1. Mg2GeO4 (Imma): r²SCAN κ_lat along the a axis at 300 K from the phonon Boltzmann equation in r2SCAN 22.98 W/m·K, b-axis κl at T = 300 K obtained by solving the BTE with the r²SCAN functional 19.55 W/m·K, c-axis phonon thermal conductivity κph at T = 300 K (Boltzmann transport equation, r²SCAN meta-GGA) 19.07 W/m·K, phonon mean free path at which the normalized cumulative κL reaches 0.5 (BTE with r2SCAN, T = 300 K) 132.4 nm, average lattice thermal conductivity κL at 300 K without isotope scattering (Boltzmann transport equation, r2SCAN) 21.13 W/m·K, proportion of heat-carrying phonon scattering due to four-phonon interactions in an r2SCAN BTE calculation at 300 K 2.7 %
2. Cu₄InTb (F-43m, No. 216): r²SCAN mean atomic volume 15.4 Å³ per atom